Calculated properties

(101)-oriented β-tin surface, film 22.7 angstroms in thickness
functional: PBEsol
density of states within about 0.2 eV of the Fermi energy: 0.485 states/eV per atom

WPb2 [P6222]
functional: PBE
density of states within about 0.2 eV of the Fermi energy: 0.724 states/eV per atom

TaW [Cmmm]
functional: PBE
density of states within about 0.2 eV of the Fermi energy: 0.762 states/eV per atom
mean magnitude of the group velocity on the Fermi surface: 6.293 10⁵ m/s

(100)-oriented ε-Ag3Sn surface, film 4.8 angstroms in thickness
functional: PBEsol
remark: doubtful: the k-mesh, or the interpolation on it, may be too coarse
density of states within about 0.2 eV of the Fermi energy: 0.471 states/eV per atom